We ran r2SCAN shifted to the HSE06 gap on Mg2AlSbO6 in R3 and found that its refractive index in the long-wavelength limit is 1.80, its ε_inf is 3.23, its index of refraction at 589 nm is 1.82, its zero-frequency electronic birefringence Δn(0) is 0.007, its optical birefringence at 589 nm is 0.007 and its V-number is 52.
We ran r2SCAN+rVV10 shifted to the HSE06 gap on Tl2CdBr2Cl2 in Ama2 and found that its refractive index in the long-wavelength limit is 2.04, its ε_inf is 4.15, its index of refraction at 589 nm is 2.11, its zero-frequency electronic birefringence Δn(0) is 0.040, its optical birefringence at 589 nm is 0.047 and its V-number is 19.
We ran r2SCAN shifted to the HSE06 gap on F6 Li2 Rh1 in P42/mnm and found that its refractive index in the long-wavelength limit is 1.70, its ε_inf is 2.90, its index of refraction at 589 nm is 1.81, its zero-frequency electronic birefringence Δn(0) is 0.050, its optical birefringence at 589 nm is 0.098 and its direct optical absorption onset E_onset at 1 μm⁻¹ is 2.24 eV.
We ran r2SCAN+U shifted to the HSE06 gap on Ca4 Fe1 O5 in C2/m and found that its refractive index in the long-wavelength limit is 1.91, its ε_inf is 3.66, its index of refraction at 589 nm is 1.95, its zero-frequency electronic birefringence Δn(0) is 0.010, its optical birefringence at 589 nm is 0.011 and its V-number is 32.